trigonal Ni2IrV2Si4 in P3m1 was studied in DFT-LDA, where its formation enthalpy equals -0.3 eV per atom.